Formula; Space group; System; Method; Remark; Specific surface energy [J/m²]
ScAl2N3; P-3m1, no. 164; (0001) slab, 12.7-Å-thick slab; SevenNet-l3i5 (machine-learned potential); -; 0.56
CuPt-ordered InGaP2; -; (11-20) slab, 6.0-Å-thick slab; DFT (PBEsol); -; 0.81
PdAl2; Fm-3m, no. 225; (311) slab, 7.1-Å-thick slab; r2SCAN meta-GGA; -; 1.67
CoNiSi2; Pmc21, no. 26; (010) slab, 17.2-Å-thick slab; r2SCAN meta-GGA; doubtful: it includes the strain energy of another functional's geometry; 3.25